RbK2TbV2O8 (space group P-3m1, trigonal), (01-12) face, outermost layer O, subsurface KO by r2SCAN meta-GGA => out-of-plane displacement of outer oxygen atoms (positive away from the slab centre) -0.08 Å
InTe (space group R-3m, rhombohedral), iodine atom occupying a tellurium lattice site (I_Te) by r2SCAN+rVV10 with HSE06 band edges (remark: further charges may be stable) => transition level ε(+/-) measured from the VBM 0.82 eV, transition level ε(+/-) measured down from the CBM 0.14 eV
zinc-blende GaAs (space group F-43m, cubic), pair made of a tellurium atom occupying an arsenic lattice site and a gallium-on-arsenic antisite defect (Te_As–Ga_As) by HSE06 hybrid DFT (remark: another spin is within 0.1 eV) => net magnetic moment of the defect with charge +1 0 μB
BaLa2ZnS5 (space group I4/mcm, tetragonal), lanthanum-on-zinc antisite defect (La_Zn), at the allowed chemical potentials that minimize its formation energy by r2SCAN with HSE06 band edges => formation energy for EF in the middle of the band gap 2.30 eV
Tutton's salt Cs2Mn(SO4)2·6H2O, (010) face, outermost layer O, subsurface OH by r2SCAN+U => unoccupied surface-state depth (Ec − Ess) 0.12 eV, scalar surface stress ½ Tr f (positive if tensile) 0.3 N/m
Ag2BeSiS4 (space group I-4, tetragonal), vacancy on the silver sublattice (V_Ag), 2c site (0, 0.5, 0.25), most favorable growth conditions for this defect by r2SCAN with HSE06 band edges => E_f(q = +1, EF = E_VBM) 1.40 eV, E_f(q = 0, EF = E_VBM) 1.22 eV, E_f(q = -1, EF = E_VBM) 1.41 eV
In(SeO3)(OH) (space group P-1, triclinic), hydrogen self-interstitial (H_i), at the allowed chemical potentials that minimize its formation energy by r2SCAN with HSE06 band edges => E_f(q = +1, EF = E_VBM) -1.77 eV, E_f(q = 0, EF = E_VBM) 1.33 eV, E_f(q = -1, EF = E_VBM) 4.53 eV
AgIn5Se8 (space group P-42m, tetragonal), silver self-interstitial (Ag_i) by HSE06 hybrid DFT => transition level ε(+/0) measured from the VBM 1.17 eV, transition level ε(+/0) measured down from the CBM 0.02 eV
AgZn2GaO4 (space group I-42m, tetragonal), silicon atom occupying a gallium lattice site (Si_Ga) by r2SCAN with HSE06 band edges (remark: further charges may be stable) => transition level ε(+/0) measured from the VBM 1.62 eV, transition level ε(+/0) measured down from the CBM 0.03 eV
Sr3Al2Bi4 (space group C2/c, monoclinic), (110) face, outermost layer a half layer of Sr, subsurface Bi by r2SCAN+rVV10 => out-of-plane displacement of outer strontium atoms (positive away from the slab centre) -0.32 Å
Ag3TaS4 (space group P-43m, cubic), sulfur self-interstitial (S_i), at the allowed chemical potentials that minimize its formation energy by r2SCAN+rVV10 with HSE06 band edges => formation energy for EF in the middle of the band gap 1.42 eV
Ga27As26N (space group P1, triclinic), hydrogen interstitial defect (H_i) by r2SCAN with HSE06 band edges => number of unpaired spins in charge state +1 0.00, number of unpaired spins in charge state 0 1
Li4Ca2MgSi2N6 (space group C2/m), N vacancy, site 8j at 0.18 0.14 0.25 by r2SCAN with HSE06 band edges (remark: further charges may be stable) => number of unpaired spins in charge state +3 0.00, number of unpaired spins in charge state +2 1, number of unpaired spins in charge state +1 0.00, number of unpaired spins in charge state 0 1, number of unpaired spins in charge state -1 0.00, number of unpaired spins in charge state -3 0.00
NASICON-type CaTi4(PO4)6 by r2SCAN meta-GGA => nearest-neighbour P–O distance 1.52 Å, nearest-neighbour Ti–O distance 1.87 Å, nearest-neighbour Ca–O distance 2.43 Å
Cu2Al2Te3Se (space group C2), Mg on Cu's site by HSE06 hybrid DFT => transition level ε(+/-) measured from the VBM 1.90 eV, transition level ε(+/-) measured down from the CBM 0.15 eV
Ca5Bi3F (space group I4/mcm, tetragonal), tin atom occupying a bismuth lattice site (Sn_Bi), Wyckoff position 4a (0, 0, 0.25) by r2SCAN+rVV10 with HSE06 band edges => transition level ε(0/-) measured from the VBM 0.01 eV, transition level ε(0/-) measured down from the CBM 0.42 eV
6H-Ba4Ta2O9 (space group P63/m, hexagonal), fluorine atom occupying an oxygen lattice site (F_O), 6h position, fractional coordinates 0.47, 0.05, 0.25, optimal growth conditions for forming this defect by r2SCAN with HSE06 band edges => formation energy for EF in the middle of the band gap -0.35 eV
K5Y2Si4O13F (space group P21/m, monoclinic), chlorine atom occupying an oxygen lattice site (Cl_O), Wyckoff 2e, fractional coordinates (0.72, 0.25, 0.49), defect formation energy minimized over allowed chemical potentials by r2SCAN with HSE06 band edges => formation energy for EF in the middle of the band gap 1.56 eV
LaSiBO5 stillwellite (space group P31, trigonal), magnesium atom occupying a lanthanum lattice site (Mg_La) by HSE06 hybrid DFT (remark: further charges may be stable) => transition level ε(0/-) measured from the VBM 0.86 eV, transition level ε(0/-) measured down from the CBM 6.32 eV
K-phase YSiO2N (space group C2/c, monoclinic), europium atom occupying an yttrium lattice site (Eu_Y), Wyckoff position 4a (0, 0, 0) by r2SCAN with HSE06 band edges (remark: By its imaginary polar vibration the perfect crystal would distort at 0 K, and these numbers are for the undistorted form) => emission linewidth at room temperature for hole capture by the -1 charge state 0.62 eV
SnV2O6 (space group P-31m, trigonal), (10-11) face, outermost layer O, subsurface O and V by r2SCAN meta-GGA => scalar surface stress ½ Tr f (positive if tensile) 0.9 N/m
4H-SiC (space group P63mc, hexagonal), pair made of a sulfur atom occupying a carbon lattice site and a carbon-on-silicon antisite defect (S_C–C_Si) by HSE06 hybrid DFT (remark: C_Si–S_C can rearrange into a lower defect) => complex binding energy (C_Si[0] + S_C[+] -> (C_Si-S_C)[+], isolated defects minus complex) 1.90 eV, complex binding energy (C_Si[0] + S_C[0] -> (C_Si-S_C)[0], isolated defects minus complex) 2.32 eV
zinc-blende ZnTe, cobalt interstitial migration, charge state +1, unpaired electrons: 2 by r2SCAN meta-GGA (remark: The search reached its limit of time before it had tried every likely hop, so a lower path is likelier than usual) => migration barrier for 3D percolation 0.35 eV
wurtzite ZnO (space group P63mc, hexagonal), pair made of a nitrogen atom occupying an oxygen lattice site and a chlorine atom occupying an oxygen lattice site (N_O–Cl_O) by r2SCAN meta-GGA => complex binding energy (Cl_O[+] + N_O[0] -> (Cl_O-N_O)[+], isolated defects minus complex) 0.09 eV, complex binding energy (Cl_O[+] + N_O[-] -> (Cl_O-N_O)[0], isolated defects minus complex) 0.46 eV
ordered MgSnAs1.5P0.5 (space group C2, monoclinic), vacancy on the magnesium sublattice (V_Mg) by HSE06 hybrid DFT (remark: further charges may be stable) => transition level ε(2+/+) measured from the VBM 0.37 eV, transition level ε(2+/+) measured down from the CBM 1.12 eV, transition level ε(+/0) measured from the VBM 0.58 eV, transition level ε(+/0) measured down from the CBM 0.91 eV, transition level ε(0/2-) measured from the VBM 0.73 eV, transition level ε(0/2-) measured down from the CBM 0.75 eV
ordered Hf0.5Zr0.5O2 (space group Pc, monoclinic), pair made of a lanthanum atom occupying a hafnium lattice site and a gallium atom occupying a hafnium lattice site (La_Hf–Ga_Hf), long-range-ordered alloy by r2SCAN meta-GGA (remark: the host may rearrange around Ga_Hf–La_Hf(+1); a lower state of Ga_Hf–La_Hf(+1) may be missing; the host may rearrange around La_Hf(+1)) => complex binding energy (Ga_Hf[0] + La_Hf[+] -> (Ga_Hf-La_Hf)[+], isolated defects minus complex) 1.23 eV
Ta2Te3 (space group P21/m) by r2SCAN+rVV10 => layer thickness d (between outermost atomic centres) 4.10 Å, bulk interlayer spacing 7.15 Å, minimum interatomic separation between neighbouring layers 3.79 Å
Mg17Al12 (space group I-43m), dilute V solute by r2SCAN meta-GGA (remark: it replaces Mg) => solution energy referenced to the solute chemical potential at saturation 1.79 eV, volume change -10.3 Å³ per solute atom, μ_solute 2.6 μB
Sc6Se2S (space group P21/c), (001) surface, ending in Sc over Sc and S and, on the other side, ending in Se over Sc by r2SCAN meta-GGA => average surface energy 1.09 J m⁻², mean surface stress (fxx + fyy)/2 (tension positive) 0.8 N/m
Ga3AlSb4 (space group P-43m), (110) surface, ending in Ga2Sb2 over GaAlSb2, from the bulk band edges by r2SCAN+rVV10 => conduction band minimum below the vacuum level 4.05 eV
α-BeO, pair made of a vacancy on the oxygen sublattice and a fluorine atom occupying an oxygen lattice site (V_O–F_O) by HSE06 hybrid DFT => metastable transition level ε(3+/2+) measured from the VBM 3.66 eV, metastable transition level ε(3+/2+) measured down from the CBM 5.91 eV, metastable transition level ε(2+/+) measured from the VBM 3.27 eV, metastable transition level ε(2+/+) measured down from the CBM 6.30 eV
Ba2Bi2O5 (space group P21/c, monoclinic), nickel atom occupying a bismuth lattice site (Ni_Bi) by r2SCAN with HSE06 band edges => zero-phonon line (ZPL) for electron capture at q = 0 1.59 eV, Franck-Condon shift dFC for capture of an electron by a center of charge 0 1.04 eV, mean phonon energy Eph for capture of an electron by the 0 charge state 48 meV, lower bound on the electron–phonon coupling strength (Huang–Rhys S) for electron capture at defect charge 0 21.7, classical barrier height Eb for radiationless electron capture at defect charge 0 0.07 eV